Relaxed structures from a DFT study of these cases:
- a Ga vacancy with added 2 H near the interface of Al2O3 on GaN(0001)
- a Ga vacancy near the interface of Al2O3 on GaN(0001)

They can include metastable forms and reference structures, such as a clean host or a free molecule. Learned potentials proposed many of the starting structures, and made any amorphous part.

A periodic cell (Al52Ga74H6N75O79, charge -1), relaxed in r2SCAN:
286
Lattice="11.4785 0 0 -0.4415 11.47 0 -0.3313 -0.3754 23.6772" pbc="T T T"
N 7.862 5.497 0.035
N 0.794 10.088 0.03
N 8.741 2.458 0.107
N 2.526 4.007 0.072
N 10.954 4.786 0.12
N 6.964 8.555 0.146
N 6.54 0.174 0.225
N 0.337 1.689 0.183
N 4.75 6.265 0.167
N 1.686 7.062 0.245
N 3.907 9.365 0.186
N 10.045 7.834 0.286
N 9.155 10.891 0.276
Ga 5.161 1.484 0.674
Ga 2.16 2.196 0.699
Ga 7.355 3.739 0.678
Ga 2.546 10.628 0.743
Ga 8.301 0.733 0.85
Ga 10.476 3.01 0.769
Ga 4.312 4.468 0.75
Ga 1.226 5.244 0.8
Ga 9.577 6.005 0.803
Ga 6.557 6.751 0.774
Ga 3.483 7.573 0.819
Ga 0.343 8.357 0.829
Ga 5.672 9.83 0.826
Ga 10.967 11.339 0.794
Ga 8.685 9.085 0.884
N 5.189 1.446 2.658
N 2.115 2.206 2.663
N 10.503 2.975 2.715
N 7.398 3.732 2.671
N 4.31 4.492 2.708
N 1.23 5.266 2.737
N 9.613 6.018 2.747
N 6.534 6.79 2.728
N 2.544 10.626 2.701
N 10.955 11.378 2.73
N 8.289 0.696 2.771
N 3.441 7.565 2.75
N 0.356 8.333 2.758
N 8.725 9.093 2.8
N 5.654 9.859 2.756
Ga 3.435 0.941 3.341
Ga 5.643 3.218 3.337
Ga 6.511 0.188 3.371
Ga 0.356 1.701 3.357
Ga 8.728 2.487 3.374
Ga 2.551 3.979 3.361
Ga 10.943 4.753 3.387
Ga 7.843 5.502 3.367
Ga 4.767 6.275 3.36
Ga 1.675 7.048 3.394
Ga 10.061 7.806 3.392
Ga 6.961 8.572 3.411
Ga 3.875 9.361 3.369
Ga 0.798 10.115 3.399
Ga 9.18 10.886 3.399
N 6.521 0.185 5.314
N 3.429 0.944 5.291
N 0.351 1.699 5.305
N 8.741 2.471 5.324
N 5.647 3.227 5.292
N 2.545 3.985 5.314
N 10.944 4.751 5.332
N 7.852 5.518 5.312
N 4.766 6.291 5.308
N 1.668 7.046 5.334
N 10.065 7.809 5.33
N 6.972 8.59 5.346
N 3.877 9.36 5.31
N 0.788 10.109 5.331
N 9.183 10.882 5.336
Ga 4.319 4.502 5.933
Ga 3.439 7.573 5.946
Ga 11.391 -0.081 5.987
Ga 8.291 0.68 5.973
Ga 5.189 1.45 5.955
Ga 2.107 2.201 5.977
Ga 10.511 2.965 5.981
Ga 7.409 3.74 5.962
Ga 1.226 5.262 5.982
Ga 9.616 6.03 5.978
Ga 6.537 6.799 5.96
Ga 0.343 8.328 5.996
Ga 8.755 9.091 5.99
Ga 5.642 9.873 5.97
Ga 2.552 10.632 5.966
N -0.083 -0.087 7.916
N 8.292 0.67 7.92
N 5.181 1.457 7.895
N 2.099 2.203 7.932
N 10.517 2.954 7.932
N 7.412 3.741 7.907
N 4.317 4.517 7.875
N 1.218 5.261 7.944
N 9.612 6.021 7.912
N 6.549 6.82 7.899
N 3.44 7.581 7.885
N 0.352 8.32 7.929
N 8.779 9.088 7.924
N 5.645 9.888 7.911
N 2.555 10.637 7.891
Ga 8.739 2.452 8.546
Ga 5.634 3.235 8.518
Ga 2.568 3.985 8.541
Ga 4.775 6.312 8.492
Ga 1.68 7.068 8.531
Ga 6.998 8.626 8.536
Ga 3.868 9.376 8.539
Ga 6.512 0.211 8.575
Ga 3.426 0.927 8.586
Ga 0.343 1.66 8.627
Ga 10.902 4.75 8.576
Ga 7.852 5.533 8.568
Ga 0.801 10.104 8.63
Ga 9.205 10.874 8.584
Ga 10.09 7.787 8.663
N 5.617 3.26 10.448
N 4.78 6.34 10.414
N 6.483 0.274 10.531
N 3.423 0.956 10.535
N 8.732 2.452 10.484
N 2.586 4.004 10.502
N 10.863 4.738 10.549
N 7.785 5.511 10.526
N 1.752 7.008 10.51
N 6.991 8.684 10.463
N 3.868 9.398 10.477
N 0.852 10.133 10.492
N 9.218 10.883 10.526
N 0.327 1.651 10.606
N 10.024 7.71 10.554
H 1.057 7.728 10.75
Ga 1.19 5.227 11.004
Ga 10.472 2.925 11.131
Ga 7.383 3.711 11.053
Ga 4.368 4.578 11.062
Ga 6.521 6.885 11.067
Ga 3.507 7.625 11.089
Ga 8.841 9.078 11.085
Ga 5.641 9.935 11.065
Ga 8.298 0.657 11.181
Ga 5.123 1.542 11.198
Ga 2.103 2.211 11.151
Ga 9.518 6.04 11.241
Ga 2.502 10.617 11.179
Ga -0.467 11.201 11.256
H -0.159 7.765 12.392
H 8.323 0.632 12.718
O 1.086 5.016 12.846
O 6.588 7.387 12.845
O 7.304 3.351 12.885
O 4.789 4.808 12.906
O 3.881 7.517 12.897
O 5.339 9.999 12.887
O 4.684 2.019 12.995
O 1.834 2.425 12.998
O 9.083 8.985 12.953
O 10.398 2.989 13.088
O 9.029 6.132 13.149
O -0.254 10.729 13.111
O 2.563 10.847 13.088
O 0.159 7.802 13.322
Al 8.153 7.681 13.661
Al 5.61 3.355 13.755
Al 0.538 3.526 13.77
Al 5.305 8.386 13.804
Al 8.735 2.902 13.881
Al 4.037 6.073 13.917
Al 4.157 10.877 13.942
Al 0.837 6.301 14.007
Al 10.547 9.279 14.083
Al 1.138 11.144 14.286
Al 2.954 2.381 14.398
O 8.655 1.34 14.769
O 2.441 6.19 14.772
O -0.309 5.205 14.864
Al 9.32 5.734 14.916
O 6.96 8.622 14.867
O 5.541 0.47 14.994
O 4.129 3.651 14.993
O 4.251 9.415 14.982
O 5.078 6.859 15.075
O 9.589 7.617 15.14
O 0.436 0.785 15.185
O 3.07 0.753 15.207
O 6.631 2.98 15.242
O 8.948 4.019 15.188
O 0.71 9.633 15.238
O 1.425 3.125 15.312
O 9.442 10.269 15.254
Al 10.161 0.528 15.371
Al 7.02 1.178 15.586
O 7.514 5.937 15.702
Al 7.954 9.642 15.949
Al 6.493 7.324 16.134
Al 7.446 4.216 16.302
Al 4.494 0.849 16.485
Al 2.435 6.505 16.513
Al 0.677 2.003 16.607
O 7.237 11.092 16.559
Al 4.329 3.971 16.724
Al -0.16 5.095 16.655
Al 4.073 9.168 16.669
O 10.352 1.494 16.827
O 0.744 6.549 16.856
O 2.596 8.224 16.858
Al 0.965 9.078 16.884
O 9.728 5.831 17
Al 9.59 7.616 17.026
O 7.949 8.294 17.116
O 6.14 1.442 17.206
O 3.815 2.375 17.282
O 5.906 4.517 17.386
O 3.214 5.221 17.43
O 5.32 8.058 17.361
O 10.756 8.894 17.444
O 0.068 3.589 17.504
O 3.977 10.764 17.463
O 8.5 3.817 17.784
Al 9.541 2.449 18.024
Al 7.132 0.363 18.073
O 1.52 1.404 18.124
O 1.549 9.853 18.471
O 8.491 1.174 18.748
Al 9.053 5.36 18.709
Al 3.293 2.317 18.964
O 9.685 7.234 19.035
Al 5.066 7.678 19.071
Al 10.263 9.3 19.124
Al 1.53 -0.021 19.199
Al 5.883 4.634 19.207
O 5.903 10.794 19.256
O -0.633 11.023 19.303
Al 0.314 3.471 19.374
O 2.141 3.677 19.371
Al 2.921 5.324 19.378
O 4.641 6.013 19.431
O 3.742 8.817 19.429
O 8.68 10.127 19.367
Al 4.089 10.657 19.361
O 10.556 2.205 19.489
O 10.706 4.963 19.452
O 1.663 6.645 19.451
O 3.394 0.603 19.605
Al 1.939 8.451 19.648
Al 9.86 0.502 19.677
O 4.804 3.266 19.68
O 7.527 5.207 19.712
Al -0.204 6.671 19.826
O 6.495 8.092 19.941
Al 7.11 9.683 19.863
O 0.114 8.508 20.086
O 1.577 -0.281 21.134
O 6.731 2.085 21.34
O 0.53 3.617 21.309
O 3.035 5.145 21.307
O 3.977 10.623 21.327
O 9.322 0.634 21.409
O 5.8 4.771 21.533
O 2.04 8.649 21.47
O 3.401 2.284 21.557
Al 5.236 2.936 21.558
O 8.96 3.857 21.578
O 10.784 6.317 21.564
O 7.235 9.76 21.634
Al 3.162 0.458 21.677
Al 7.597 5.131 21.656
O 8.018 6.92 21.726
O 4.827 7.643 21.742
O 10.02 9.263 21.736
Al 0.475 9.591 21.764
Al 8.345 2.135 21.9
Al 2.231 3.643 21.86
Al 10.606 4.516 21.918
Al 6.629 8.07 21.89
Al 4.474 5.897 21.985
Al 3.663 9.005 22.012
Al 9.625 7.527 22.14
Al 8.76 10.479 22.137
H -0.016 1.295 22.839
H 6.244 -0.23 22.881
H 1.354 6.713 22.902
N 3.092 0.511 23.648
N 5.261 2.865 23.645

A periodic cell (Al52Ga74H6N75O79, charge -1), relaxed in r2SCAN:
286
Lattice="11.4785 0 0 -0.4415 11.47 0 -0.3313 -0.3754 23.6772" pbc="T T T"
N 7.872 5.504 0.037
N 0.796 10.099 0.032
N 8.748 2.463 0.107
N 2.532 4.01 0.083
N 10.961 4.792 0.118
N 6.971 8.56 0.145
N 6.545 0.183 0.223
N 0.342 1.696 0.183
N 4.755 6.27 0.16
N 1.692 7.072 0.24
N 3.915 9.376 0.184
N 10.055 7.839 0.28
N 9.158 10.893 0.277
Ga 5.165 1.492 0.676
Ga 2.162 2.2 0.705
Ga 7.365 3.746 0.676
Ga 2.551 10.635 0.741
Ga 8.306 0.74 0.848
Ga 10.481 3.018 0.767
Ga 4.318 4.479 0.753
Ga 1.23 5.254 0.796
Ga 9.586 6.013 0.8
Ga 6.561 6.758 0.769
Ga 3.49 7.582 0.811
Ga 0.349 8.367 0.827
Ga 5.678 9.838 0.821
Ga 10.969 11.348 0.793
Ga 8.693 9.088 0.881
N 5.19 1.462 2.658
N 2.115 2.22 2.667
N 10.505 2.991 2.713
N 7.399 3.748 2.669
N 4.312 4.508 2.707
N 1.232 5.283 2.732
N 9.616 6.035 2.744
N 6.534 6.805 2.723
N 3.443 7.581 2.743
N 2.545 10.642 2.699
N 10.956 11.395 2.731
N 8.291 0.711 2.77
N 0.359 8.35 2.756
N 8.728 9.108 2.8
N 5.655 9.875 2.752
Ga 3.436 0.956 3.341
Ga 5.643 3.236 3.336
Ga 6.51 0.204 3.367
Ga 0.357 1.718 3.358
Ga 8.73 2.505 3.368
Ga 2.552 3.997 3.358
Ga 10.947 4.77 3.381
Ga 7.844 5.519 3.359
Ga 4.766 6.293 3.358
Ga 1.678 7.065 3.389
Ga 10.066 7.822 3.388
Ga 6.959 8.587 3.403
Ga 3.875 9.376 3.365
Ga 0.8 10.133 3.398
Ga 9.182 10.903 3.394
N 6.516 0.207 5.311
N 3.427 0.966 5.291
N 0.348 1.724 5.309
N 8.738 2.498 5.318
N 5.643 3.252 5.29
N 2.542 4.012 5.307
N 10.943 4.777 5.324
N 7.848 5.544 5.305
N 4.761 6.315 5.303
N 1.667 7.069 5.325
N 10.067 7.835 5.33
N 6.965 8.612 5.339
N 3.871 9.383 5.306
N 0.787 10.136 5.332
N 9.182 10.909 5.335
Ga 4.312 4.53 5.933
Ga -0.086 -0.056 5.987
Ga 8.286 0.71 5.958
Ga 5.186 1.476 5.952
Ga 2.109 2.233 5.971
Ga 10.508 2.997 5.973
Ga 7.405 3.767 5.953
Ga 1.225 5.291 5.988
Ga 9.613 6.05 5.961
Ga 6.528 6.821 5.955
Ga 3.432 7.596 5.953
Ga 0.354 8.35 5.991
Ga 8.745 9.116 5.964
Ga 5.632 9.894 5.963
Ga 2.551 10.656 5.97
N -0.086 -0.049 7.929
N 8.282 0.708 7.906
N 5.175 1.489 7.893
N 2.102 2.24 7.923
N 10.507 3 7.926
N 7.408 3.777 7.896
N 4.307 4.549 7.87
N 1.209 5.291 7.932
N 9.605 6.057 7.902
N 6.539 6.845 7.894
N 3.429 7.614 7.879
N 0.352 8.354 7.925
N 8.76 9.122 7.906
N 5.634 9.913 7.907
N 2.55 10.667 7.9
Ga 8.731 2.493 8.534
Ga 5.627 3.274 8.51
Ga 4.753 6.345 8.503
Ga 6.979 8.647 8.518
Ga 3.857 9.389 8.548
Ga 9.183 10.911 8.543
Ga 6.503 0.236 8.559
Ga 3.419 0.964 8.588
Ga 0.349 1.726 8.592
Ga 2.558 4.028 8.558
Ga 10.913 4.798 8.58
Ga 7.845 5.565 8.558
Ga 1.677 7.093 8.63
Ga 10.081 7.829 8.552
Ga 0.806 10.122 8.629
N 5.632 3.302 10.433
N 4.789 6.367 10.417
N 6.483 0.281 10.51
N 3.424 0.988 10.537
N 8.728 2.498 10.471
N 2.591 4.006 10.511
N 7.825 5.572 10.519
N 1.74 7.016 10.506
N 9.997 7.774 10.498
N 7.002 8.701 10.451
N 3.856 9.408 10.488
N 0.83 10.22 10.512
N 9.192 10.93 10.503
N 0.331 1.751 10.59
N 10.874 4.8 10.553
H 10.944 8.017 10.821
Ga 1.231 5.317 11.022
Ga -0.06 -0.099 11.051
Ga 10.459 3.005 11.126
Ga 7.384 3.768 11.052
Ga 4.359 4.609 11.059
Ga 6.504 6.9 11.053
Ga 3.406 7.612 11.096
Ga 8.777 9.156 11.108
Ga 5.626 9.941 11.051
Ga 8.268 0.72 11.161
Ga 5.147 1.571 11.172
Ga 2.129 2.261 11.193
Ga 2.527 10.659 11.175
Ga 9.546 6.043 11.285
H 0.406 9.862 12.518
H 8.335 0.657 12.694
O 6.566 7.362 12.832
O 7.312 3.396 12.881
O 4.752 4.782 12.917
O 1.084 5.036 12.856
O 3.864 7.494 12.903
O 9.046 8.94 12.936
O 5.373 9.965 12.881
O 4.804 1.961 12.956
O 1.833 2.478 13.043
O 10.372 3.017 13.067
O 9.018 6.118 13.148
O -0.11 10.501 13.059
O 2.583 10.889 13.112
O 0.203 7.852 13.587
Al 5.601 3.336 13.741
Al 8.105 7.643 13.664
Al 0.487 3.593 13.784
Al 5.281 8.339 13.799
Al 8.719 2.896 13.873
Al 3.999 6.052 13.931
Al 4.2 10.837 13.91
Al 0.843 6.354 14.005
Al 10.499 9.034 14.136
Al 1.216 11.198 14.39
Al 2.834 2.457 14.522
O 8.619 1.318 14.744
O 2.435 6.13 14.826
O -0.319 5.189 14.855
Al 9.321 5.714 14.925
O 6.947 8.59 14.87
O 5.478 0.448 15.015
O 0.329 0.838 14.987
O 4.114 3.625 15.017
O 4.239 9.384 14.968
O 5.076 6.832 15.067
O 6.621 2.962 15.238
O 8.958 3.987 15.197
O 9.527 7.604 15.155
O 9.457 10.207 15.21
Al 10.104 0.476 15.341
O 2.972 0.837 15.285
O 1.334 3.159 15.374
O 0.862 9.835 15.426
Al 6.982 1.156 15.575
O 7.505 5.904 15.685
Al 7.96 9.599 15.944
Al 6.481 7.29 16.134
Al 7.457 4.186 16.309
Al 4.455 0.832 16.507
O 7.25 11.069 16.529
Al 0.617 1.918 16.58
Al -0.189 4.983 16.636
Al 2.399 6.438 16.562
Al 4.358 3.954 16.745
Al 4.038 9.121 16.653
O 10.338 1.338 16.84
O 2.564 8.165 16.915
O 9.715 5.793 16.982
O 0.756 6.341 17.026
Al 1.018 9.158 16.976
Al 9.593 7.578 17.066
O 7.949 8.269 17.13
O 6.129 1.401 17.203
O 3.827 2.37 17.321
O 5.933 4.5 17.401
O 5.306 8.033 17.356
O -0.093 3.465 17.514
O 3.263 5.196 17.468
O 10.796 8.844 17.456
O 3.94 10.724 17.452
O 8.509 3.769 17.788
Al 9.611 2.425 18.004
Al 7.154 0.343 18.057
O 1.475 1.321 18.051
O 1.587 9.852 18.561
O 8.505 1.16 18.737
Al 9.067 5.312 18.703
Al 3.367 2.334 19.019
O 9.695 7.194 19.022
Al 5.071 7.664 19.072
Al 10.272 9.27 19.135
Al 1.523 -0.014 19.216
Al 5.908 4.635 19.22
O 5.898 10.773 19.23
O 2.134 3.641 19.349
O 8.68 10.097 19.349
Al 4.073 10.639 19.346
O -0.63 10.983 19.336
Al 0.31 3.427 19.392
Al 2.936 5.297 19.385
O 10.572 2.151 19.52
O 10.716 4.923 19.46
O 4.661 6 19.461
O 1.695 6.621 19.513
O 3.756 8.794 19.461
O 3.392 0.611 19.6
Al 9.855 0.469 19.674
O 4.834 3.269 19.703
O 7.55 5.192 19.718
Al 1.953 8.421 19.69
Al -0.181 6.636 19.806
O 6.503 8.075 19.939
Al 7.107 9.671 19.852
O 0.118 8.47 20.094
O 1.577 -0.262 21.152
O 0.542 3.599 21.319
O 3.058 5.109 21.308
O 3.978 10.629 21.321
O 9.313 0.616 21.408
O 6.735 2.073 21.354
O 5.822 4.769 21.544
O 2.039 8.661 21.496
O 3.412 2.283 21.551
Al 5.255 2.94 21.585
O 8.969 3.847 21.582
O 10.788 6.302 21.553
O 7.234 9.756 21.625
Al 3.168 0.458 21.683
Al 7.616 5.13 21.661
O 8.029 6.92 21.726
O 10.024 9.262 21.732
O 4.835 7.643 21.751
Al 0.474 9.603 21.768
Al 8.354 2.125 21.897
Al 2.238 3.631 21.879
Al 10.615 4.509 21.912
Al 6.637 8.065 21.887
Al 4.487 5.894 21.974
Al 3.674 9.01 22.008
Al 9.641 7.52 22.131
Al 8.756 10.47 22.139
H -0.007 1.302 22.839
H 6.248 -0.217 22.879
H 1.356 6.725 22.898
N 3.099 0.52 23.652
N 5.267 2.873 23.65

A periodic cell (Al52Ga74H6N75O79, charge -1), relaxed in r2SCAN:
286
Lattice="11.4785 0 0 -0.4415 11.47 0 -0.3313 -0.3754 23.6772" pbc="T T T"
N 7.864 5.5 0.038
N 0.794 10.094 0.032
N 8.743 2.46 0.105
N 2.528 4.009 0.087
N 10.956 4.791 0.112
N 6.966 8.558 0.145
N 6.542 0.179 0.224
N 0.338 1.693 0.183
N 4.751 6.268 0.158
N 1.687 7.068 0.243
N 3.908 9.372 0.184
N 10.048 7.836 0.286
N 9.153 10.89 0.28
Ga 5.161 1.488 0.673
Ga 2.16 2.197 0.702
Ga 7.358 3.741 0.671
Ga 2.546 10.631 0.74
Ga 8.302 0.738 0.846
Ga 10.477 3.016 0.76
Ga 4.315 4.476 0.75
Ga 1.224 5.25 0.795
Ga 9.581 6.008 0.797
Ga 6.556 6.754 0.766
Ga 3.486 7.578 0.809
Ga 0.345 8.364 0.826
Ga 5.673 9.834 0.819
Ga 10.966 11.343 0.79
Ga 8.687 9.085 0.881
N 5.191 1.456 2.66
N 2.117 2.215 2.668
N 10.507 2.985 2.711
N 7.4 3.74 2.669
N 4.312 4.503 2.709
N 1.232 5.277 2.734
N 9.617 6.027 2.745
N 6.535 6.799 2.724
N 3.443 7.575 2.744
N 2.546 10.636 2.702
N 10.958 11.389 2.732
N 8.292 0.705 2.771
N 0.359 8.344 2.759
N 8.728 9.102 2.802
N 5.656 9.869 2.753
Ga 3.437 0.952 3.339
Ga 5.645 3.23 3.333
Ga 6.513 0.199 3.366
Ga 0.358 1.713 3.354
Ga 8.733 2.498 3.367
Ga 2.553 3.992 3.358
Ga 10.948 4.762 3.382
Ga 7.844 5.512 3.356
Ga 4.767 6.286 3.356
Ga 1.679 7.058 3.388
Ga 10.065 7.815 3.386
Ga 6.96 8.58 3.402
Ga 3.876 9.37 3.363
Ga 0.801 10.126 3.397
Ga 9.184 10.897 3.392
N 6.525 0.2 5.313
N 3.433 0.962 5.294
N 0.356 1.717 5.308
N 8.748 2.488 5.321
N 5.649 3.245 5.291
N 2.547 4.005 5.31
N 10.95 4.766 5.329
N 7.853 5.534 5.304
N 4.766 6.308 5.304
N 1.673 7.061 5.328
N 10.07 7.823 5.331
N 6.972 8.604 5.34
N 3.877 9.376 5.307
N 0.794 10.127 5.337
N 9.191 10.9 5.335
Ga 5.195 1.469 5.949
Ga 4.318 4.522 5.933
Ga -0.081 -0.059 5.98
Ga 8.297 0.7 5.962
Ga 2.112 2.227 5.976
Ga 10.517 2.984 5.981
Ga 7.413 3.756 5.952
Ga 1.231 5.282 5.99
Ga 9.617 6.037 5.959
Ga 6.535 6.811 5.952
Ga 3.439 7.588 5.952
Ga 0.356 8.337 5.983
Ga 8.753 9.109 5.967
Ga 5.641 9.886 5.96
Ga 2.562 10.653 5.96
N -0.067 -0.058 7.929
N 8.305 0.691 7.912
N 5.189 1.479 7.892
N 2.107 2.233 7.933
N 10.527 2.978 7.939
N 7.423 3.761 7.896
N 4.315 4.541 7.873
N 1.219 5.286 7.94
N 9.614 6.037 7.901
N 6.55 6.834 7.891
N 3.439 7.607 7.883
N 0.357 8.344 7.928
N 8.774 9.114 7.911
N 5.644 9.904 7.903
N 2.562 10.666 7.899
Ga 8.747 2.477 8.542
Ga 5.64 3.267 8.506
Ga 4.769 6.335 8.504
Ga 10.081 7.807 8.55
Ga 6.989 8.636 8.515
Ga 3.871 9.384 8.545
Ga 0.813 10.123 8.55
Ga 6.522 0.225 8.555
Ga 3.435 0.969 8.584
Ga 0.362 1.701 8.631
Ga 2.567 4.02 8.566
Ga 10.921 4.778 8.586
Ga 7.851 5.549 8.56
Ga 1.691 7.083 8.624
Ga 9.21 10.899 8.572
N 5.64 3.291 10.426
N 4.801 6.361 10.419
N 7.009 8.687 10.444
N 6.504 0.27 10.501
N 3.422 0.989 10.536
N 8.75 2.476 10.478
N 2.594 4.016 10.523
N 7.818 5.545 10.515
N 1.725 7.062 10.516
N 9.976 7.73 10.494
N 3.87 9.407 10.485
N 0.874 10.188 10.491
N 9.241 10.906 10.52
N 0.362 1.671 10.628
N 10.888 4.77 10.556
H 0.78 9.225 10.829
H 10.914 7.897 10.869
Ga 1.232 5.335 11.029
Ga 10.49 2.963 11.141
Ga 7.396 3.741 11.055
Ga 4.375 4.6 11.067
Ga 6.522 6.889 11.078
Ga 3.432 7.606 11.095
Ga 8.778 9.141 11.108
Ga 5.649 9.933 11.051
Ga 8.297 0.692 11.168
Ga 5.172 1.561 11.165
Ga 2.136 2.27 11.226
Ga 2.604 10.683 11.21
Ga -0.053 -0.156 11.295
Ga 9.532 5.995 11.296
H 8.339 0.634 12.702
O 6.637 7.397 12.841
O 4.846 1.952 12.936
O 7.327 3.396 12.883
O 4.768 4.788 12.918
O 1.078 5.066 12.857
O 3.909 7.505 12.889
O 9.107 8.987 12.922
O 5.385 9.981 12.874
O 1.835 2.5 13.079
O 10.383 3.023 13.077
O 9.032 6.109 13.136
O -0.193 10.776 13.074
O 2.605 10.911 13.095
O 0.186 7.884 13.542
Al 5.609 3.331 13.744
Al 8.198 7.688 13.687
Al 0.479 3.637 13.81
Al 5.326 8.354 13.801
Al 8.729 2.899 13.884
Al 4.013 6.069 13.929
Al 4.212 10.853 13.913
Al 0.822 6.396 13.999
Al 10.658 9.264 13.997
Al 1.607 -0.205 14.31
Al 2.805 2.49 14.583
O 8.638 1.324 14.748
O -0.327 5.201 14.847
O 2.435 6.163 14.801
Al 9.299 5.71 14.928
O 6.963 8.618 14.872
O 5.498 0.456 15.013
O 4.118 3.641 15.014
O 4.253 9.397 14.959
O 0.364 0.905 15.098
O 5.095 6.851 15.055
O 6.625 2.961 15.239
O 8.958 3.986 15.212
O 9.469 7.553 15.155
O 9.479 10.226 15.208
O 2.986 0.845 15.264
O 0.792 9.852 15.324
Al 10.13 0.494 15.359
O 1.33 3.22 15.415
Al 7.001 1.157 15.58
O 7.485 5.887 15.725
Al 7.989 9.618 15.941
Al 6.497 7.309 16.133
Al 7.445 4.181 16.328
Al 4.466 0.841 16.494
Al 2.396 6.46 16.54
O 7.265 11.083 16.538
Al 0.598 1.958 16.631
Al -0.186 4.99 16.629
Al 4.039 9.133 16.642
Al 4.353 3.97 16.747
O 10.318 1.345 16.883
O 2.541 8.201 16.857
Al 0.991 9.191 16.902
O 9.721 5.788 17.005
O 0.756 6.353 17.001
Al 9.585 7.576 17.024
O 7.949 8.29 17.137
O 6.13 1.408 17.204
O 3.816 2.378 17.298
O 5.296 8.035 17.35
O 5.92 4.487 17.418
O 10.789 8.845 17.422
O 3.942 10.737 17.442
O -0.108 3.486 17.537
O 3.259 5.221 17.456
O 8.493 3.775 17.806
Al 9.581 2.431 18.035
Al 7.149 0.346 18.062
O 1.493 1.385 18.114
O 1.566 9.869 18.509
Al 9.057 5.326 18.709
O 8.481 1.167 18.771
Al 3.299 2.323 18.979
O 9.695 7.215 19.027
Al 5.06 7.667 19.064
Al 10.265 9.267 19.102
Al 1.516 -0.014 19.22
Al 5.888 4.628 19.231
O 5.895 10.769 19.228
O 2.115 3.669 19.346
Al 4.074 10.645 19.338
O -0.637 10.991 19.308
Al 0.295 3.437 19.407
Al 2.922 5.312 19.381
O 3.74 8.804 19.436
O 8.68 10.101 19.356
O 10.556 2.159 19.54
O 10.696 4.931 19.497
O 4.646 6.007 19.466
O 1.681 6.637 19.498
O 3.389 0.608 19.603
Al 9.849 0.467 19.678
O 4.795 3.266 19.697
O 7.535 5.199 19.723
Al 1.937 8.441 19.659
Al -0.19 6.652 19.811
Al 7.105 9.666 19.847
O 6.49 8.075 19.938
O 0.112 8.495 20.083
O 1.567 -0.267 21.145
O 0.536 3.598 21.328
O 3.039 5.12 21.312
O 3.974 10.626 21.32
O 9.311 0.613 21.415
O 6.725 2.076 21.352
O 5.808 4.764 21.537
O 2.034 8.662 21.479
O 3.396 2.28 21.563
Al 5.234 2.933 21.567
O 8.958 3.85 21.585
O 10.794 6.32 21.564
O 7.231 9.752 21.623
Al 3.162 0.456 21.675
Al 7.604 5.128 21.656
O 8.022 6.918 21.73
O 10.022 9.26 21.744
O 4.826 7.645 21.751
Al 0.466 9.596 21.759
Al 8.347 2.124 21.891
Al 2.231 3.634 21.881
Al 10.607 4.518 21.898
Al 6.628 8.065 21.884
Al 4.476 5.895 21.967
Al 3.664 9.009 22.006
Al 9.632 7.523 22.136
Al 8.752 10.467 22.139
H -0.01 1.298 22.839
H 6.244 -0.221 22.88
H 1.349 6.72 22.9
N 3.094 0.514 23.652
N 5.26 2.869 23.65
